| Formula | Space group | System | Theory | Remark | Result | measured |
|---|---|---|---|---|---|---|
| tantalum ditelluride | P6_3mc | 2D form, 2 layers | PBE+D3(BJ) | - | cleavage energy 0.70 J/m2 | - |
| Ti2CuAl | Pmmm | - | r2SCAN | - | lattice constant a 2.904 Å; lattice constant b 3.878 Å; lattice constant c 5.340 Å; density 5.143 g/cm³; mean distance to the nearest neighbour 2.642 Å; shortest distance between two atoms 2.613 Å | - |
| Ni2Cu | P-3m1 | V_Cu^{0}, 27-atom cell, Ni-rich | PET-OMat-S (machine-learned potential) | - | defect formation energy 1.36 eV | - |
| AlInO3 | R3c | - | SevenNet-l3i5+D3(BJ) (machine-learned potential) | - | elastic constant C44 89.82 GPa; highest zone-centre vibration of the computed cell 689.3 cm⁻¹; Poisson's ratio (Hill average) 0.264; longitudinal speed of sound in a polycrystal 7.051 km/s; transverse speed of sound in a polycrystal 3.993 km/s; elastic Debye temperature 606.9 K | - |
| monoclinic InGaO3 | C2/m | (100) surface, 19.4 Å film | revPBE+D3(BJ) | - | theoretical smallest direct gap 1.643 eV | bulk InGaO3 (β-Ga2O3 type, C2/m): band gap = 3.3 eV (approximate) |
| low cristobalite (silica) | - | (001) slab, 8.8 Å film | LDA | doubtful: it includes the strain energy of another functional's geometry | surface energy 2.14 J/m2 | SiO2 (amorphous): mean surface energy = 0.27 J/m² (surface enthalpy) |
| 3R-niobium disulfide | - | 2D form, 5 layers | rVV10 | - | work function 6.26 eV | - |
| Ba3Sr2CdO6 | Pmmm | - | r2SCAN | doubtful: it includes the strain energy of another functional's geometry | energy of mixing from Sr5CdO6 and Ba5CdO6 in the Pmmm structure 59.76 meV/atom | - |